Simulation summary

Calculations on the neutral boron interstitial (B_i) in Ta4Co3 (space group #191) (28-atom cell, Co-rich) with SevenNet-0 (machine-learned potential) yield a defect formation energy of -0.36 eV. Calculations on Ge substituting for Si in SiO2 (space group R-3) (1 in 12) with PBE0 (remark: doubtful: the cell isn't fully relaxed) yield a calculated widest gap near the Fermi level of 7.973 eV and a calculated gap between filled and empty levels of 7.973 eV. In experiments on undoped SiO2 (phase not stated), the band gap is 9.0 eV (300 K).